Calculated properties

B1 La2 N3 Zn2 (Immm) | r²SCAN | V/N 15.7 Å³/atom
Au3 La1 Zn5 (Pnma) | r²SCAN | V/N 17.6 Å³/atom
Al1 O3 S1 Sb1 (R-3) | r2SCAN+rVV10 | V/N 18.0 Å³/atom
B3 Li1 N2 O2 (P-4m2) | r²SCAN | V/N 6.5 Å³/atom
Ba1 Bi1 F7 Sn1 (Pca21) | r²SCAN | V/N 16.6 Å³/atom
Nb2 Pd1 Sn2 (Pbcm) | r²SCAN | V/N 19.6 Å³/atom
GaCrGeS5 (P-1) | r2SCAN+rVV10 | V/N 19.8 Å³/atom
Mo1 N3 Na3 (Cc) | r²SCAN | V/N 15.4 Å³/atom
LaPd2VO6 (P-1) | r²SCAN | V/N 14.6 Å³/atom
Be2 C2 Si1 (P-4m2) | r2SCAN+rVV10 | V/N 8.1 Å³/atom
Cu1 Hf2 Si3 (Cmcm) | r²SCAN | V/N 15.6 Å³/atom
ZnCoO2 (P3m1) | r2SCAN+U | V/N 11.9 Å³/atom
Nd2NiPtO6 (P21/c) | r²SCAN | V/N 12.1 Å³/atom
VNiB (F-43m) | r²SCAN | V/N 10.4 Å³/atom
Bi1 Ir1 O5 Y1 (P21/c) | r2SCAN+rVV10 | V/N 13.1 Å³/atom
Mn2 Ti1 W2 (R-3m) | r²SCAN | V/N 14.5 Å³/atom
Al1 C5 Mn2 Ti4 (P63/mmc) | r²SCAN | V/N 10.6 Å³/atom
Zr3MoN5 (P21/m) | r2SCAN+rVV10 | V/N 12.5 Å³/atom
Hf3CN (R3m) | r²SCAN | V/N 14.4 Å³/atom
ordered In0.5Ga1.5O3 (C2/c) | r²SCAN | V/N 11.4 Å³/atom
Ru1 Sb1 Tc5 (P-1) | r²SCAN | V/N 16.7 Å³/atom
Bi2 O6 U1 (P-3m1) | r²SCAN | V/N 13.9 Å³/atom
Al1 In1 N4 Sn3 (P1) | r2SCAN+rVV10 | V/N 15.7 Å³/atom
C2 Ta2 V1 (R-3m) | r²SCAN | V/N 11.9 Å³/atom